crystal & case & functional & remark & result \\
\hline
non-crystalline Al2O3 with 7.2 surface OH groups per square nanometer & reaction [C2H5S2]* + MoCl5 → Cl* + [C2H5S2]MoCl4 at a full inhibitor layer of 1,2-ethanedithiol (bound by ethanedithiol + OH* → C2H5S2* + H2O; 2.7 per nm²), 1.11 nm² cell, gas at 10 Pa & transition-state theory on HSE06-D3(BJ)//r2SCAN+rVV10 & not checked against measurements; an unconfirmed saddle; one patch of a glass that a learned potential made; the separated products may be too high; the slab has a lower form; with estimated vibrations & log10 of the net rate per site in s⁻¹ at 250 °C, ignoring competing reactions 4.1; log10 of the net rate per site in s⁻¹ at 550 °C, ignoring competing reactions 4.0 \\
amorphous HfO2 slab terminated by 6.7 F per nm² & reaction F* + HfCl4 → Cl* + HfFCl3, 1.19 nm² cell & r2SCAN+rVV10 & one patch of a glass that a learned potential made; the saddle may be that of another motion; the slab has a lower form & transition-state Bader charge of the reacting F atom -0.76 e; transition-state Bader charge of the reacting Cl atom -0.64 e \\
amorphous Si3N4 with 4.3 NH2 and 4.3 NH per nm² & reaction N-H* + Hf(NMe2)4 → N-Hf(NMe2)3* + HNMe2 (Hf(NMe2)4 = tetrakis(dimethylamido)hafnium) at a full inhibitor layer of (3-aminopropyl)triethoxysilane (bound by APTES → SiC9H22NO3* + H*; 1.7 per nm²), 1.16 nm² cell & r2SCAN+rVV10 & not checked against measurements; its edge-sharing tetrahedra may be unusually reactive; one patch of a glass that a learned potential made; the reference layer relaxed to a lower form; the slab has a lower form & ΔE_rxn (separated reactants → adsorbed products) -1.23 eV \\
clean (110) surface of molybdenum & reaction MoO2Cl2 → MoO2Cl2* (between the inhibitors) at a full inhibitor layer of 1-octanethiol (bound by OctSH → C8H17S* + ½ H2; 5.9 per nm²), 1.54 nm² cell, gas at 10 Pa & transition-state theory on r2SCAN+rVV10 & not checked against measurements; from a constrained structure, not a true saddle; the inhibitors move aside, over an unknown barrier; the top may be a constrained point on the way into the layer; with estimated vibrations & log₁₀ of the Arrhenius prefactor for the surface reaction starting from the adsorbed state, in s⁻¹, at 400 °C 12.2 \\
pristine TiN(100) & reaction Mo(CO)6 → Mo(CO)5* + CO* at a full inhibitor layer of butanal (bound by butanal → C4H7O* + ½ H2; 5.6 per nm²), 1.78 nm² cell & r2SCAN+rVV10 & not checked against measurements & ΔE_rxn (separated reactants → adsorbed products) 1.46 eV \\
clean (110) surface of tungsten & Mo(CO)6 adsorbed on a full inhibitor layer of (dimethylamino)dimethyl(octyl)silane (bound by SiMe2(nOct)(NMe2) → SiC11H26N* + CH3*; 1.3 per nm²), 1.48 nm² cell & r2SCAN+rVV10 & not checked against measurements; it binds more strongly between the inhibitors & molecular ΔE_ads (negative for binding) -0.67 eV \\
Cl(0.5 ML, fourfold hollow)/Cu(100) in a c(2×2) structure & reaction Mo(CO)6 → Mo(CO)5* + CO* (and then CO leaves to the gas), 1.01 nm² cell & r2SCAN+rVV10 & not checked against measurements & ΔE_rxn (separated reactants → adsorbed products) 0.52 eV; ΔEr for non-interacting reactants going to non-interacting products 0.69 eV; product desorption energy 0.17 eV \\
hydroxylated monoclinic ZrO2 (-111) surface with a bridging OH density of 4.5 nm⁻² & reaction O-H* + Ru(C6H6)(chd) → O-Ru(C6H6)(chd·H)* (Ru(C6H6)(chd) = (benzene)(1,3-cyclohexadiene)ruthenium), 1.33 nm² cell & ωB97M-V//r2SCAN+rVV10 & not checked against measurements & ΔE_rxn (separated reactants → adsorbed products) -0.07 eV \\
Ru(0001) with 1 ML of H in fcc hollow sites & tetrakis(ethylmethylamido)hafnium adsorbed, 1.01 nm² cell, gas at 10 Pa & transition-state theory on optB88-vdW//r2SCAN+rVV10 & not checked against measurements; another reaction may be faster; crowded by its periodic images & log10(θ) at adsorption-desorption equilibrium for the intact molecule, 250 °C, reactions ignored -2.4 \\
non-crystalline SiO2 with 4.1 surface OH groups per square nanometer & bis(hexafluoroacetylacetonato)copper adsorbed, 2.90 nm² cell & HSE06-D3(BJ)//r2SCAN+rVV10 & not checked against measurements; one patch of a glass that a learned potential made; the slab has a lower form & molecular ΔE_ads (negative for binding) -1.27 eV \\
bare cubic-phase TaN(100) with a distortion & reaction Mo(PhEt)2 → C16H19Mo* + H* (by C-H scission, with the H going to the surface's N; Mo(PhEt)2 = bis(ethylbenzene)molybdenum), 1.54 nm² cell & r2SCAN+rVV10 & a structure isn't fully relaxed; the ideal slab's distortion is peculiar to this cell & dTS(H–N) of the bond formed in the reaction 1.39 Å; C–H separation at the saddle point for the bond that breaks 1.51 Å; lower bound on ν_imag of the transition state 1476 1/cm \\
native-oxide model for ruthenium consisting of a disordered RuO2 layer on Ru(0001) with 3.8 OH per square nanometre & bis(ethylcyclopentadienyl)ruthenium adsorbed on a full inhibitor layer of bis(dimethylamino)dimethylsilane (bound by SiMe2(NMe2)2 + H* → SiC4H12N* + C2H7N; 1.9 per nm²), less one molecule per cell,, 1.57 nm² cell & transition-state theory on rev-vdW-DF2//r2SCAN+rVV10 & not checked against measurements; its electronic state is in doubt; one patch of a glass that a learned potential made; with estimated vibrations & Arrhenius Ea for molecular desorption at 250 °C 0.72 eV; 150 °C rate constant for desorption as the intact molecule, as log10(k/s⁻¹) 9.6; 250 °C rate constant for desorption as the intact molecule, as log10(k/s⁻¹) 11.3; 350 °C rate constant for desorption as the intact molecule, as log10(k/s⁻¹) 12.4 \\
amorphous MoO3 with 4.1 OH per nm² (a model of molybdenum's native oxide) & reaction [C2H5O]* + MoO2Cl2 → Cl* + [C2H5O]MoO2Cl at a full inhibitor layer of ethanol (bound by EtOH + OH* → C2H5O* + H2O; 3.4 per nm²), less one molecule per cell,, 1.46 nm² cell & HSE06-D3(BJ)//r2SCAN+rVV10 & not checked against measurements; from a constrained structure, not a true saddle; one patch of a glass that a learned potential made; the constraint may raise the top; the products lie above the transition state & TS energy relative to separated reactants -0.29 eV \\
Si(100)-(2×1) with two H per dimer, one on each dimer atom & reaction MoOCl4 → MoOCl3* + Cl* (opening one of the surface's Si-Si bonds), 1.18 nm² cell, gas at 10 Pa & transition-state theory on HSE06-D3(BJ)//r2SCAN+rVV10 & r2SCAN+rVV10 missed its lab check on sticking probabilities; a higher saddle may lie on the way; a spin crossing wasn't calculated; an electron probably moves on adsorption; an unconfirmed saddle; from a constrained structure, not a true saddle; its electronic state is in doubt; the path was followed in a higher electronic state & decadic logarithm of the rate coefficient in s⁻¹ for reaction out of the adsorbed state at 250 °C 6.3 \\
amorphous TiO2 with 4.1 OH per nm², carrying the product of O-H* + Mo(NtBu)2(NMe2)2 → O-Mo(NtBu)2(NMe2)* + HNMe2 & H2 adsorbed, 1.46 nm² cell, gas at 10 Pa & transition-state theory on r2SCAN+rVV10 & not checked against measurements; one patch of a glass that a learned potential made; the precursor's own reaction is doubtful & log10(θ) at adsorption-desorption equilibrium for the intact molecule, 250 °C, reactions ignored -8.1 \\
wurtzite CoO(0001) with 5.7 bridging OH per nm² (a model of native cobalt oxide) & reaction Ru(tmm)(CO)3 → Ru(tmm)(CO)2* + CO (Ru(tmm)(CO)3 = tricarbonyl(trimethylenemethane)ruthenium) at a full inhibitor layer of butylphosphonic acid (bound by BuPO3H2 → PC4H10O3* + H*; 2.8 per nm²), 1.40 nm² cell & optB88-vdW//r2SCAN+rVV10 & not checked against measurements; a product has no bond to the surface, and might desorb; this method nearly closes the oxide's gap & ΔE_rxn (separated reactants → adsorbed products) 1.11 eV; ΔEr for non-interacting reactants going to non-interacting products 1.40 eV \\
clean (111) surface of platinum & MoO2Cl2 adsorbed on a full inhibitor layer of acetic acid (bound by AcOH → C2H3O2* + ½ H2; 7.2 per nm²), 1.67 nm² cell, gas at 10 Pa & transition-state theory on rev-vdW-DF2//r2SCAN+rVV10 & not checked against measurements; with estimated vibrations & log10(θ) at adsorption-desorption equilibrium for the intact molecule, 400 °C, reactions ignored -9.5 \\
amorphous WO3 with 4.1 OH per nm² (a model of tungsten's native oxide) & reaction Ru(PhEt)(Et-chd) → C16H21Ru* + H* (by C-H scission; Ru(PhEt)(Et-chd) = (1-ethyl-1,4-cyclohexadiene)(ethylbenzene)ruthenium), 1.46 nm² cell, gas at 10 Pa & transition-state theory on r2SCAN+rVV10 & this method missed its lab check on sticking probabilities; a lower path may exist; an electron probably moves on adsorption; crowded by its periodic images; one patch of a glass that a learned potential made; the adsorbed molecule is an ion; the path runs on past a lower product; the path was followed in a higher electronic state; the product can fall back, so it assumes a further step that takes 1 s; with estimated vibrations & log10 of the net rate per site in s⁻¹ at 150 °C, ignoring competing reactions -16.2; log10 of the net rate per site in s⁻¹ at 250 °C, ignoring competing reactions -15.8; log10 of the net rate per site in s⁻¹ at 350 °C, ignoring competing reactions -15.6; log10 of the net rate per site in s⁻¹ at 450 °C, ignoring competing reactions -15.5 \\